[PBEsol] NaAg4Br5 [I4/mmm, tetragonal]: ΔE_f = -0.6 eV/atom
[PBEsol] SrZrN2 [R-3m, rhombohedral]: ΔE_f = -1.5 eV/atom
[r²SCAN] Cd3HgMn2Te6 [P3m1] (remark: not the ground state): ΔE_f = -0.5 eV/atom
[HSE06] Zr2MgAl [Cmmm, orthorhombic] (remark: doubtful: it includes the strain energy of another functional's geometry): ΔE_f = -0.2 eV/atom
[HSE06] LaIr3Cu2 [P6/mmm, hexagonal] (remark: doubtful: it includes the strain energy of another functional's geometry): ΔE_f = -0.3 eV/atom
[HSE06] ZrCu5Ga [P4/mmm] (remark: doubtful: it relaxed to a cell whose proportions differ from the given one's by over 8%): ΔE_f = 0.1 eV/atom
[LAK] W5Al [P4/mmm, tetragonal] (remark: doubtful: it includes the strain energy of another functional's geometry): ΔE_f = 0.1 eV/atom
[SevenNet-l3i5 (machine-learned potential)] Mg4STeSe2 [Amm2]: ΔE_f = -1.2 eV/atom
[PET-MAD-S 1.6 (machine-learned potential)] TiTaSi2 [P2/m, monoclinic]: ΔE_f = -0.2 eV/atom
[MS2] MoSnS2Se2 [P-6m2] (remark: doubtful: it includes the strain energy of another functional's geometry): ΔE_f = -0.3 eV/atom
[LDA] HgInAt4 [I-4]: ΔE_f = -0.4 eV/atom
[PET-OMAD-S (machine-learned potential)] Zr4SnC2As [P-6m2]: ΔE_f = -1.0 eV/atom
[r²SCAN] Cs2Hg3Sn2S8 [P-1, triclinic]: ΔE_f = -0.7 eV/atom
[HSE06] molybdenum tetraboride (MoB4) [P63/mmc, hexagonal] (remark: doubtful: it includes the strain energy of another functional's geometry): ΔE_f = -0.3 eV/atom
[r2SCAN+D3(BJ)] Hf4PtS6Se4 [P3m1, trigonal]: ΔE_f = -1.5 eV/atom
[SCAN+rVV10] La2AgCd3 [P-6m2, hexagonal]: ΔE_f = -0.4 eV/atom
[PBEsol] Mg6ZnO7 [I4/mmm]: ΔE_f = -2.6 eV/atom
[PET-OMat-S (machine-learned potential)] KLi4NBr2 [R-3m, rhombohedral]: ΔE_f = -1.0 eV/atom
[r²SCAN] LaMg3 [P63/mmc, hexagonal]: ΔE_f = -0.1 eV/atom; vs measured: LaMg3 (Fm-3m): formation enthalpy -12.9 kcal/mol (298 K)
[r2SCAN+rVV10] CaB2TiO6 [R-3c, rhombohedral]: ΔE_f = -3.1 eV/atom
[r²SCAN] Pt5Sn [C2/m, monoclinic]: ΔE_f = -0.2 eV/atom
[PET-MAD-S 1.6 (machine-learned potential)] La6Al3ZnCd2 [Cmmm, orthorhombic]: ΔE_f = -0.4 eV/atom
[PBEsol] ordered Cd0.2Zn0.8S0.6Se0.4 [R3m, rhombohedral]: ΔE_f = -0.7 eV/atom
[SevenNet-l3i5 (machine-learned potential)] ordered Sn0.25Ge0.5Si0.25O2 [Immm, orthorhombic]: ΔE_f = -1.8 eV/atom
[vdW-DF-cx] ordered Sc0.25In0.25Ga0.5N [C2/m, monoclinic] (remark: doubtful: it includes the strain energy of another functional's geometry): ΔE_f = -0.7 eV/atom
[LDA] Sn2TiTe6 [R-3, rhombohedral] (remark: doubtful: it includes the strain energy of another functional's geometry): ΔE_f = -0.3 eV/atom
[PBEsol] Ba2Au3 [R-3m, rhombohedral]: ΔE_f = -0.7 eV/atom
[OFR2] YRhTe [F-43m, cubic]: ΔE_f = -1.2 eV/atom
[AM05] BeAl2SiAs4 [I-42m] (remark: doubtful: it includes the strain energy of another functional's geometry): ΔE_f = -0.3 eV/atom
[vdW-DF2] SrYAl3Ga [R3m, rhombohedral]: ΔE_f = -0.4 eV/atom
[PET-MAD-S 1.6 (machine-learned potential)] Hf2TiSe6 [R-3, rhombohedral] (remark: doubtful: it includes the strain energy of another functional's geometry): ΔE_f = -1.5 eV/atom
[LDA] Al2RuGa3 [R-3m, rhombohedral]: ΔE_f = -0.1 eV/atom